Relaxed structures from a DFT study of N on O's site near the interface of SiO2 on the polar faces of GaN

They can include metastable forms and reference structures, such as a clean host or a free molecule. Learned potentials proposed many of the starting structures, and made any amorphous part.

A periodic cell (Ga79H6N76O72Si33, charge +1), relaxed in r2SCAN:
266
Lattice="11.4786 0 0 -0.4415 11.4701 0 0.483 -0.349 25.1699" pbc="T T T"
N 2.309 8.85 0.433
N 8.463 7.205 0.509
N 4.6 11.118 0.6
N 9.388 4.186 0.699
N 6.255 4.885 0.744
N 3.23 5.737 0.715
N 0.125 6.483 0.715
N 5.415 8.016 0.684
N 1.896 0.466 0.845
N 1.018 3.472 0.847
N 10.716 9.566 0.824
N 7.727 10.359 0.845
N 10.321 1.191 0.906
N 7.204 1.929 0.896
N 4.119 2.726 0.963
Ga 10.259 7.737 1.247
Ga 4.078 9.352 1.211
Ga 3.727 0.887 1.344
Ga 8.021 5.435 1.263
Ga 1.888 7.065 1.26
Ga 7.203 8.552 1.32
Ga 1.037 10.092 1.31
Ga 6.763 0.117 1.379
Ga 8.984 2.435 1.432
Ga 2.772 3.999 1.431
Ga 11.13 4.742 1.356
Ga 5.005 6.207 1.367
Ga 0.572 1.707 1.495
Ga 5.887 3.19 1.521
Ga 9.461 10.892 1.49
N 1.908 7.047 3.247
N 10.259 7.775 3.24
N 4.101 9.318 3.218
N 6.761 0.122 3.344
N 3.69 0.891 3.329
N 11.156 4.724 3.318
N 8.068 5.496 3.256
N 4.996 6.257 3.312
N 7.198 8.536 3.277
N 1.033 10.069 3.276
N 0.594 1.678 3.419
N 8.961 2.438 3.389
N 5.878 3.192 3.438
N 2.778 3.978 3.367
N 9.427 10.845 3.418
Ga 3.226 5.772 3.94
Ga 0.13 6.524 3.894
Ga 8.516 7.261 3.928
Ga 5.422 8.05 3.916
Ga 2.36 8.815 3.923
Ga 10.754 9.538 3.935
Ga 1.925 0.375 3.954
Ga 10.298 1.171 4.015
Ga 7.2 1.9 4.003
Ga 4.094 2.679 3.996
Ga 1.011 3.477 3.986
Ga 9.385 4.242 3.955
Ga 6.325 4.997 3.975
Ga 7.643 10.314 3.961
Ga 4.554 11.079 3.953
N 1.916 0.373 5.914
N 7.188 1.91 5.946
N 1.015 3.462 5.922
N 9.385 4.243 5.914
N 6.318 4.997 5.93
N 3.243 5.76 5.893
N 0.142 6.52 5.874
N 8.52 7.272 5.899
N 5.438 8.045 5.897
N 2.367 8.822 5.894
N 10.764 9.549 5.895
N 7.644 10.317 5.924
N 4.561 11.083 5.925
N 10.301 1.159 5.97
N 4.094 2.687 5.954
Ga 0.619 1.669 6.538
Ga 8.952 2.45 6.522
Ga 2.769 3.991 6.545
Ga 11.165 4.731 6.516
Ga 1.921 7.032 6.498
Ga 10.285 7.784 6.528
Ga 9.428 10.807 6.519
Ga 6.768 0.124 6.56
Ga 3.671 0.886 6.55
Ga 5.874 3.211 6.551
Ga 8.067 5.506 6.584
Ga 4.997 6.266 6.564
Ga 7.201 8.538 6.559
Ga 4.128 9.306 6.568
Ga 1.032 10.074 6.56
N 1.946 7.035 8.435
N 6.782 0.133 8.532
N 3.671 0.888 8.514
N 0.641 1.662 8.5
N 8.941 2.447 8.462
N 5.869 3.217 8.511
N 2.746 4.002 8.492
N 11.164 4.713 8.468
N 5.007 6.26 8.536
N 10.279 7.787 8.494
N 7.215 8.542 8.535
N 1.035 10.081 8.55
N 9.448 10.792 8.475
N 8.051 5.5 8.562
N 4.148 9.307 8.559
Ga 10.304 1.154 8.945
Ga 0.178 6.515 9
Ga 7.186 1.939 9.122
Ga 4.071 2.718 9.059
Ga 9.399 4.219 9.105
Ga 2.353 8.784 9.133
Ga 7.688 10.327 9.144
Ga 4.57 11.12 9.135
Ga 1.931 0.386 9.207
Ga 1.002 3.456 9.157
Ga 6.282 4.976 9.238
Ga 3.234 5.763 9.172
Ga 8.53 7.273 9.196
Ga 5.48 8.011 9.198
Ga 10.764 9.537 9.185
N 10.289 1.158 10.819
N 4.02 2.746 10.948
N 0.235 6.518 10.876
N 7.177 1.946 11.116
N 9.388 4.19 11.064
N 3.244 5.758 11.101
N 2.395 8.784 11.095
N 7.747 10.35 11.097
N 0.931 3.434 11.18
N 8.53 7.252 11.197
N 5.508 8.032 11.229
N 10.806 9.491 11.248
N 4.572 11.136 11.155
N 1.954 0.395 11.28
N 6.234 4.947 11.264
Ga 8.996 2.381 11.518
Ga 4.151 9.315 11.47
Ga 11.138 4.832 11.608
Ga 9.532 10.898 11.637
Ga 6.83 0.139 11.714
Ga 3.768 1.041 11.749
Ga 0.484 1.598 11.656
Ga 5.742 3.114 11.734
Ga 10.368 7.597 11.661
Ga 2.745 3.991 11.785
Ga 8.037 5.426 11.776
Ga 1.911 6.984 11.79
Ga 7.286 8.606 11.874
Ga 1.125 10.017 11.889
Ga 4.924 6.257 11.969
O 10.663 5.956 13.091
N 10.777 0.562 13.194
O 4.887 2.035 13.217
O 9.527 1.661 13.319
H 2.731 3.923 13.31
H 1.675 6.938 13.295
O 6.935 0.047 13.496
O 8.206 5.203 13.562
O 7.392 8.986 13.668
O 1.362 9.81 13.677
O 4.764 6.393 13.794
Si 9.619 5.5 14.262
Si 7.067 10.361 14.45
Si 9.906 0.747 14.677
Si 4.934 2.43 14.819
O 6.05 3.626 14.891
O 3.104 8.099 14.889
Si 2.32 9.515 14.937
O 3.481 10.669 14.937
O 10.096 4.136 14.991
O 8.498 11.018 15.04
Si 3.881 6.691 15.118
O 3.479 2.925 15.325
O 2.77 5.495 15.317
O 9.627 6.75 15.295
O 5.394 1.196 15.747
O 6.004 10.216 15.662
O 10.532 1.648 15.811
O 0.951 3.497 15.769
Si 2.479 4.036 15.955
O 7.335 5.854 16.014
Si 4.664 11.084 15.979
Si 10.874 3.246 16.088
Si 6.745 4.332 16.183
O 1.485 9.601 16.303
Si 8.51 6.921 16.445
O 4.727 6.811 16.536
O 8.201 8.51 16.643
O 7.876 3.32 16.742
O 10.466 9.933 16.874
O 5.582 4.476 17.304
O 2.651 4.123 17.532
Si 0.462 9.618 17.529
Si 8.987 9.655 17.506
O 4.184 10.806 17.489
O 10.3 3.476 17.591
O 8.043 10.958 17.708
Si 5.224 5.971 17.859
O 9.075 6.441 17.881
Si 8.753 3.242 18.119
O 0.479 8.179 18.289
O 0.895 10.81 18.551
O 6.559 6.484 18.672
O 8.542 1.823 18.839
Si 2.727 4.882 18.941
O 4.034 5.848 18.938
Si 4.829 -0.164 19.024
Si 7.963 0.321 19.018
O 9.349 9.2 19.021
O 6.372 0.292 19.148
Si 8.073 6 19.087
O 8.239 4.382 19.153
O 1.424 5.811 19.179
O 3.943 1.176 19.262
Si 0.954 7.308 19.582
O 2.87 3.673 19.982
O 3.982 10.061 20
Si 1.169 -0.126 20.086
O 2.23 8.058 20.224
O 1.622 1.412 20.31
Si 3.102 2.112 20.301
Si 9.403 10.116 20.374
O 8.11 11.08 20.355
O 8.55 6.665 20.466
O 10.659 11.124 20.48
O 11.194 7.137 20.63
Si 2.838 9.378 20.941
O 1.645 10.464 21.076
Si 9.746 7.377 21.302
O 9.47 8.965 21.49
O 3.966 2.191 21.66
O 5.355 0.035 22.321
O 3.241 8.92 22.451
Si 4.84 1.473 22.797
O 9.658 6.75 22.816
O 5.729 8.955 23.399
O 4.929 4.466 23.5
O 11.068 4.588 23.534
O 1.127 7.641 23.503
O 6.057 2.233 23.564
O 9.785 2.222 23.616
O 8.373 4.414 23.631
O 2.335 5.032 23.558
O 1.128 1.181 23.725
O 6.975 6.555 23.651
O 7.796 -0.253 23.8
O 4.277 6.907 23.797
O 8.319 8.628 23.835
Si 2.298 8.692 23.773
O 9.921 10.644 23.825
Ga 5.608 10.696 23.768
O 3.707 1.031 23.942
Ga 0.771 5.891 23.922
Si 8.529 7.041 23.94
O 1.655 10.192 23.874
Si 9.8 3.763 24.042
Ga 6.613 4 23.96
Ga 10.863 0.887 24.099
Si 3.784 5.376 24.085
Si 5.738 7.555 24.081
Si 8.453 10.163 24.242
Si 2.321 0.274 24.253
H 7.658 1.549 25.039
H 1.511 3.069 24.993
H 11.143 9.339 24.977
H 4.683 2.401 25.117

A periodic cell (Ga79H6N76O72Si33, charge +3), relaxed in r2SCAN:
266
Lattice="11.4786 0 0 -0.4415 11.4701 0 0.483 -0.349 25.1699" pbc="T T T"
N 2.31 8.857 0.441
N 8.464 7.209 0.524
N 4.601 11.126 0.622
N 9.387 4.19 0.721
N 3.23 5.74 0.73
N 0.122 6.487 0.726
N 5.415 8.02 0.695
N 6.257 4.892 0.759
N 10.714 9.57 0.843
N 1.895 0.47 0.859
N 10.32 1.193 0.924
N 7.205 1.934 0.913
N 1.013 3.475 0.87
N 7.727 10.364 0.865
N 4.114 2.729 0.973
Ga 4.076 9.355 1.219
Ga 8.025 5.443 1.28
Ga 1.882 7.073 1.264
Ga 10.257 7.742 1.257
Ga 7.205 8.556 1.329
Ga 1.034 10.098 1.323
Ga 6.767 0.122 1.402
Ga 3.72 0.889 1.361
Ga 2.765 4.005 1.447
Ga 11.128 4.749 1.374
Ga 5.002 6.217 1.379
Ga 0.568 1.709 1.512
Ga 8.987 2.44 1.45
Ga 5.886 3.194 1.53
Ga 9.46 10.896 1.509
N 4.099 9.321 3.228
N 3.683 0.893 3.348
N 11.154 4.723 3.345
N 8.071 5.493 3.277
N 4.995 6.258 3.324
N 1.906 7.05 3.258
N 10.26 7.779 3.259
N 7.199 8.539 3.292
N 1.028 10.076 3.296
N 6.764 0.126 3.369
N 0.588 1.679 3.442
N 8.965 2.437 3.412
N 2.772 3.979 3.387
N 9.428 10.85 3.439
N 5.881 3.19 3.451
Ga 0.13 6.525 3.909
Ga 8.517 7.261 3.943
Ga 5.423 8.053 3.925
Ga 2.358 8.818 3.933
Ga 1.918 0.379 3.983
Ga 7.207 1.903 4.033
Ga 4.095 2.68 4.009
Ga 1.008 3.471 4.017
Ga 9.384 4.234 3.988
Ga 6.325 4.998 3.988
Ga 3.224 5.774 3.952
Ga 10.751 9.542 3.96
Ga 7.649 10.315 3.986
Ga 4.553 11.08 3.966
Ga 10.298 1.169 4.052
N 1.9 0.384 5.948
N 6.315 5.001 5.939
N 3.239 5.761 5.906
N 0.14 6.515 5.89
N 8.517 7.268 5.91
N 5.435 8.047 5.901
N 2.36 8.826 5.901
N 10.756 9.556 5.925
N 4.557 11.088 5.932
N 10.301 1.155 6.012
N 7.202 1.917 5.981
N 4.093 2.693 5.963
N 1.008 3.449 5.963
N 9.382 4.224 5.954
N 7.655 10.32 5.952
Ga 11.159 4.73 6.543
Ga 1.915 7.039 6.507
Ga 10.278 7.784 6.538
Ga 6.764 0.125 6.576
Ga 3.665 0.894 6.56
Ga 0.598 1.664 6.613
Ga 8.965 2.434 6.602
Ga 5.871 3.218 6.565
Ga 2.767 3.993 6.561
Ga 8.062 5.504 6.603
Ga 4.994 6.272 6.576
Ga 7.196 8.539 6.57
Ga 4.122 9.309 6.575
Ga 1.029 10.077 6.585
Ga 9.428 10.818 6.58
N 1.944 7.04 8.446
N 6.775 0.129 8.532
N 3.659 0.901 8.51
N 5.862 3.223 8.511
N 2.735 4.005 8.51
N 11.155 4.707 8.495
N 5.001 6.265 8.547
N 10.276 7.781 8.494
N 7.207 8.541 8.534
N 0.602 1.653 8.613
N 8.971 2.409 8.576
N 8.046 5.494 8.567
N 4.141 9.307 8.55
N 1.036 10.083 8.568
N 9.455 10.801 8.566
Ga 0.174 6.513 9
Ga 10.298 1.122 9.126
Ga 7.161 1.933 9.147
Ga 4.07 2.721 9.071
Ga 2.36 8.791 9.15
Ga 4.555 11.123 9.126
Ga 1.947 0.379 9.245
Ga 0.998 3.47 9.198
Ga 9.389 4.223 9.157
Ga 3.23 5.769 9.174
Ga 8.523 7.275 9.199
Ga 5.471 8.021 9.213
Ga 10.779 9.509 9.211
Ga 7.664 10.319 9.161
Ga 6.277 4.976 9.252
N 0.249 6.515 10.87
N 3.986 2.764 10.955
N 7.087 1.963 11.08
N 9.362 4.257 11.09
N 3.245 5.776 11.117
N 2.395 8.804 11.11
N 7.709 10.348 11.104
N 4.542 11.151 11.095
N 10.188 1.26 11.212
N 0.933 3.477 11.228
N 8.52 7.29 11.168
N 5.488 8.049 11.231
N 10.827 9.441 11.247
N 1.973 0.402 11.282
N 6.223 4.96 11.262
Ga 4.152 9.352 11.513
Ga 11.113 4.859 11.64
Ga 6.789 0.168 11.702
Ga 0.599 1.658 11.73
Ga 8.796 2.55 11.734
Ga 10.359 7.568 11.693
Ga 9.47 10.683 11.709
Ga 3.791 1.049 11.767
Ga 5.707 3.135 11.755
Ga 2.757 4.019 11.796
Ga 8.009 5.497 11.78
Ga 1.909 7.014 11.761
Ga 7.252 8.594 11.899
Ga 1.12 10.039 11.928
Ga 4.937 6.278 11.975
N 10.692 0.65 12.727
O 10.646 6.102 13.061
O 4.888 2.034 13.206
H 2.778 3.947 13.327
H 1.698 6.93 13.289
O 6.127 11.207 13.407
O 8.626 2.18 13.498
O 8.189 5.369 13.559
O 7.479 8.933 13.675
O 1.42 9.818 13.687
O 4.828 6.405 13.786
Si 9.61 1.112 14.156
Si 9.608 5.631 14.254
Si 7.064 10.338 14.386
O 8.477 11.19 14.609
Si 4.973 2.422 14.82
O 6.053 3.651 14.848
O 3.113 8.061 14.84
O 10.174 4.28 14.9
O 3.565 10.617 14.946
Si 2.372 9.505 14.951
Si 3.926 6.679 15.104
O 2.822 5.468 15.242
O 10.571 1.718 15.29
O 3.516 2.901 15.329
O 9.641 6.862 15.29
O 0.996 3.476 15.628
O 5.454 1.184 15.724
O 6.125 10.233 15.706
Si 10.903 3.216 15.872
Si 2.494 4.019 15.908
O 7.38 5.86 16.016
Si 4.749 11.066 15.976
Si 6.779 4.333 16.142
O 1.547 9.565 16.318
Si 8.52 6.969 16.446
O 4.758 6.798 16.522
O 8.182 8.546 16.646
O 7.906 3.304 16.66
O 10.506 9.866 16.846
O 5.614 4.46 17.267
O 10.352 3.316 17.4
O 2.599 4.177 17.483
Si 0.49 9.583 17.52
Si 9.029 9.657 17.492
O 4.236 10.789 17.479
O 8.124 10.988 17.658
Si 5.269 5.946 17.845
O 9.123 6.5 17.868
Si 8.823 3.204 18.008
O 0.524 8.153 18.298
O 0.902 10.78 18.549
O 6.606 6.434 18.666
O 8.575 1.829 18.795
Si 2.743 4.888 18.914
O 4.061 5.838 18.904
Si 4.884 -0.18 19.01
Si 8.015 0.328 18.971
O 8.374 4.369 19.047
O 9.382 9.204 19.013
O 6.423 0.283 19.118
Si 8.142 5.976 19.052
O 1.457 5.808 19.238
O 3.983 1.149 19.261
Si 0.985 7.31 19.607
O 2.923 3.652 19.918
O 4.045 10.059 20.017
Si 1.186 -0.136 20.071
O 1.62 1.415 20.255
Si 3.105 2.092 20.251
O 2.257 8.07 20.256
O 8.149 11.098 20.323
Si 9.42 10.109 20.367
O 8.595 6.607 20.462
O 10.699 11.084 20.522
O 11.224 7.163 20.662
Si 2.874 9.397 20.939
O 1.708 10.509 21.074
Si 9.756 7.372 21.295
O 9.43 8.951 21.485
O 3.915 2.17 21.655
O 5.433 0.08 22.33
O 3.256 8.963 22.478
Si 4.803 1.487 22.783
O 9.671 6.761 22.83
O 5.716 8.965 23.422
O 4.933 4.463 23.514
O 1.143 7.633 23.507
O 6.007 2.28 23.555
O 8.389 4.431 23.644
O 11.081 4.571 23.557
O 2.332 5.017 23.581
O 9.76 2.216 23.656
O 6.978 6.547 23.667
O 7.793 -0.24 23.83
O 1.127 1.203 23.754
O 4.292 6.892 23.795
Si 2.29 8.707 23.772
O 9.921 10.642 23.848
Ga 5.608 10.702 23.803
O 3.717 0.981 23.937
Ga 0.767 5.892 23.918
Si 8.538 7.045 23.943
O 8.296 8.631 23.859
O 1.612 10.19 23.894
Ga 6.635 4.063 23.969
Ga 10.861 0.887 24.1
Si 9.806 3.761 24.059
Si 3.775 5.375 24.102
Si 5.744 7.557 24.09
Si 2.306 0.269 24.261
Si 8.451 10.166 24.256
H 1.5 3.075 25.014
H 11.14 9.347 24.996
H 7.682 1.547 25.056
H 4.673 2.406 25.127

A periodic cell (Ga79H6N76O72Si33, net moment 1 μB), relaxed in r2SCAN:
266
Lattice="11.4786 0 0 -0.4415 11.4701 0 0.483 -0.349 25.1699" pbc="T T T"
N 2.3 8.857 0.429
N 8.455 7.21 0.503
N 4.59 11.124 0.599
N 9.378 4.191 0.694
N 6.246 4.889 0.74
N 3.219 5.742 0.711
N 0.115 6.489 0.711
N 5.407 8.02 0.681
N 1.885 0.471 0.84
N 1.006 3.477 0.843
N 10.706 9.571 0.82
N 7.717 10.364 0.839
N 10.311 1.197 0.901
N 7.194 1.934 0.892
N 4.107 2.731 0.961
Ga 10.25 7.743 1.249
Ga 4.069 9.356 1.213
Ga 3.715 0.891 1.347
Ga 8.011 5.44 1.263
Ga 1.877 7.071 1.26
Ga 7.195 8.556 1.32
Ga 1.026 10.098 1.312
Ga 6.755 0.122 1.383
Ga 8.974 2.44 1.433
Ga 2.76 4.004 1.432
Ga 11.119 4.747 1.357
Ga 4.995 6.21 1.367
Ga 0.56 1.712 1.496
Ga 5.877 3.194 1.521
Ga 9.451 10.897 1.49
N 1.895 7.051 3.243
N 10.248 7.78 3.239
N 4.089 9.322 3.213
N 6.75 0.125 3.342
N 3.676 0.895 3.327
N 11.144 4.727 3.315
N 8.057 5.499 3.252
N 4.984 6.26 3.308
N 7.188 8.54 3.273
N 1.019 10.075 3.274
N 0.58 1.682 3.415
N 8.95 2.442 3.385
N 5.867 3.195 3.434
N 2.763 3.982 3.364
N 9.416 10.85 3.413
Ga 3.213 5.775 3.943
Ga 0.117 6.526 3.899
Ga 8.504 7.264 3.932
Ga 5.411 8.053 3.917
Ga 2.346 8.82 3.924
Ga 10.74 9.544 3.942
Ga 1.909 0.381 3.961
Ga 10.286 1.174 4.022
Ga 7.19 1.904 4.008
Ga 4.081 2.684 3.998
Ga 0.997 3.478 3.994
Ga 9.373 4.243 3.962
Ga 6.314 5.001 3.977
Ga 7.634 10.318 3.967
Ga 4.542 11.083 3.955
N 1.895 0.38 5.915
N 7.177 1.914 5.946
N 4.078 2.693 5.947
N 0.997 3.459 5.925
N 9.371 4.241 5.914
N 6.305 5.001 5.924
N 3.229 5.761 5.89
N 0.127 6.518 5.872
N 8.505 7.273 5.895
N 5.426 8.048 5.89
N 2.351 8.826 5.886
N 10.748 9.554 5.896
N 7.637 10.32 5.923
N 4.547 11.088 5.919
N 10.287 1.161 5.968
Ga 3.653 0.891 6.55
Ga 8.943 2.447 6.543
Ga 11.149 4.728 6.53
Ga 1.907 7.036 6.499
Ga 10.271 7.786 6.531
Ga 9.416 10.817 6.544
Ga 6.757 0.125 6.566
Ga 0.595 1.669 6.566
Ga 5.859 3.215 6.553
Ga 2.75 3.992 6.553
Ga 8.054 5.506 6.59
Ga 4.984 6.27 6.568
Ga 7.189 8.543 6.566
Ga 4.113 9.308 6.567
Ga 1.018 10.078 6.569
N 1.932 7.038 8.428
N 6.77 0.13 8.523
N 3.65 0.895 8.499
N 0.609 1.659 8.524
N 8.93 2.441 8.476
N 5.849 3.222 8.5
N 2.72 4.003 8.494
N 11.145 4.704 8.473
N 4.992 6.265 8.533
N 10.265 7.785 8.483
N 7.201 8.549 8.531
N 4.132 9.306 8.543
N 1.022 10.083 8.544
N 9.44 10.803 8.496
N 8.036 5.5 8.556
Ga 10.279 1.159 9.03
Ga 0.163 6.51 8.996
Ga 7.167 1.94 9.131
Ga 4.053 2.721 9.059
Ga 9.377 4.213 9.132
Ga 2.34 8.787 9.137
Ga 4.55 11.124 9.119
Ga 1.914 0.389 9.224
Ga 0.979 3.448 9.193
Ga 6.266 4.977 9.239
Ga 3.217 5.764 9.175
Ga 8.515 7.276 9.197
Ga 5.465 8.019 9.204
Ga 10.754 9.53 9.197
Ga 7.679 10.331 9.167
N 10.228 1.187 10.919
N 3.991 2.754 10.943
N 0.23 6.507 10.862
N 7.124 1.951 11.079
N 9.358 4.205 11.072
N 3.23 5.759 11.098
N 2.383 8.789 11.09
N 7.746 10.356 11.113
N 4.545 11.143 11.103
N 0.907 3.42 11.211
N 8.513 7.265 11.176
N 5.493 8.043 11.229
N 10.802 9.466 11.223
N 1.946 0.396 11.258
N 6.217 4.951 11.255
Ga 4.137 9.334 11.477
Ga 11.112 4.832 11.608
Ga 6.807 0.151 11.694
Ga 3.753 1.038 11.723
Ga 8.914 2.419 11.667
Ga 5.719 3.114 11.728
Ga 10.357 7.584 11.661
Ga 9.546 10.876 11.694
Ga 0.457 1.566 11.76
Ga 2.721 3.992 11.79
Ga 8.018 5.447 11.769
Ga 1.897 6.99 11.783
Ga 7.277 8.614 11.891
Ga 1.103 10.03 11.893
Ga 4.913 6.262 11.959
N 10.947 0.423 13.146
O 10.633 6.045 13.057
O 4.88 2.052 13.207
H 2.737 3.94 13.315
H 1.676 6.932 13.29
O 6.642 -0.158 13.437
O 8.893 2.036 13.449
O 8.18 5.314 13.562
O 7.426 8.957 13.685
O 1.424 9.795 13.66
O 4.779 6.385 13.785
Si 9.6 5.6 14.245
Si 9.75 0.99 14.319
Si 7.058 10.365 14.411
Si 4.951 2.436 14.809
O 8.455 11.162 14.803
O 6.049 3.65 14.874
O 3.134 8.094 14.893
Si 2.358 9.514 14.933
O 3.521 10.661 14.947
O 10.135 4.284 14.99
Si 3.904 6.685 15.111
O 3.5 2.923 15.333
O 2.792 5.495 15.316
O 9.608 6.859 15.266
O 10.497 1.719 15.55
O 5.424 1.206 15.737
O 0.965 3.495 15.702
O 6.068 10.231 15.702
Si 2.478 4.03 15.932
Si 10.871 3.244 15.977
O 7.351 5.87 16.02
Si 4.714 11.088 15.969
Si 6.765 4.34 16.159
O 1.516 9.589 16.298
Si 8.503 6.97 16.43
O 4.755 6.805 16.528
O 7.897 3.328 16.707
O 8.173 8.549 16.653
O 10.484 9.901 16.853
O 5.609 4.469 17.295
O 10.336 3.416 17.515
O 2.62 4.123 17.517
Si 0.477 9.61 17.508
Si 9.004 9.677 17.486
O 4.21 10.816 17.48
O 8.091 10.999 17.68
Si 5.248 5.96 17.846
O 9.096 6.488 17.857
Si 8.797 3.24 18.064
O 0.503 8.178 18.288
O 0.899 10.805 18.538
O 6.579 6.469 18.672
O 8.553 1.847 18.829
Si 2.734 4.88 18.92
O 4.046 5.84 18.915
Si 4.858 -0.163 19.011
Si 7.991 0.342 18.991
O 9.361 9.221 19.007
O 6.4 0.293 19.138
O 8.313 4.394 19.103
Si 8.109 6.005 19.056
O 1.441 5.814 19.196
O 3.97 1.174 19.263
Si 0.973 7.315 19.582
O 2.894 3.673 19.964
O 4.01 10.063 19.996
Si 1.183 -0.124 20.067
O 2.25 8.064 20.227
O 1.634 1.416 20.285
Si 3.116 2.112 20.284
O 8.133 11.104 20.336
O 8.575 6.661 20.448
Si 9.416 10.127 20.36
O 10.682 11.122 20.486
O 11.213 7.155 20.637
Si 2.859 9.388 20.933
O 1.671 10.48 21.061
Si 9.755 7.386 21.29
O 9.466 8.973 21.476
O 3.961 2.193 21.657
O 5.347 0.036 22.325
O 3.244 8.933 22.453
Si 4.832 1.476 22.795
O 9.655 6.761 22.808
O 5.726 8.96 23.4
O 4.92 4.47 23.499
O 11.059 4.596 23.531
O 1.125 7.647 23.497
O 6.049 2.237 23.562
O 9.78 2.23 23.609
O 8.364 4.417 23.625
O 2.326 5.039 23.554
O 6.971 6.562 23.646
O 1.119 1.188 23.72
O 7.788 -0.246 23.794
O 4.273 6.91 23.792
O 8.315 8.636 23.828
Si 2.293 8.701 23.768
Ga 5.599 10.701 23.773
O 9.912 10.652 23.819
O 3.697 1.038 23.94
Ga 0.763 5.899 23.92
Si 8.526 7.05 23.932
O 1.644 10.2 23.866
Si 9.791 3.769 24.038
Ga 6.604 4.003 23.959
Ga 10.854 0.893 24.097
Si 3.776 5.381 24.084
Si 5.733 7.559 24.08
Si 2.311 0.28 24.249
Si 8.445 10.171 24.238
H 7.648 1.552 25.036
H 1.5 3.074 24.989
H 11.133 9.343 24.973
H 4.669 2.405 25.116
